DFT results

With GGA-PBEsol, we obtain for V₁₁Cr (Cmmm) a bulk modulus of 203 GPa.
With PET-OMat-S (machine-learned potential), we obtain for Ga4B2As5Sb (P3m1) a bulk modulus of 66 GPa.
Calculations on Zr₅Ta₃Rh (Imm2) with PET-OMat-S (machine-learned potential) yield a bulk modulus of 115 GPa.
Calculations on Al₃BAs₃P (Cm) with GFN1-xTB (tight binding) yield a bulk modulus of 81 GPa.
Calculations on Fe₃Pt₂Ni₅ (P2/m) with MACE-MPA-0 (machine-learned potential) yield a bulk modulus of 196 GPa.
With PET-MAD-S 1.6+D3(BJ) (machine-learned potential), we obtain for Sn₃SSe₅ (P31m) a bulk modulus of 37 GPa.
Calculations on BSi₂P (I4̄2d) with DFT-LDA yield a bulk modulus of 124 GPa.
Calculations on Fe₄Pt₄Ni (I4/mmm) with GGA-PBEsol yield a bulk modulus of 223 GPa.
With GGA-PBEsol, we obtain for In₂GaAl₃N₆ (Pm) a bulk modulus of 174 GPa.
Calculations on LaSeO₃F (P2₁/m) with SevenNet-l3i5+D3(BJ) (machine-learned potential) yield a bulk modulus of 39 GPa.
Calculations on MgZr₆Bi₂ (P6̄2m) with GGA-PBEsol yield a bulk modulus of 101 GPa.
Calculations on Y₃Cu₂ (Cmmm) with GGA-PBEsol yield a bulk modulus of 62 GPa.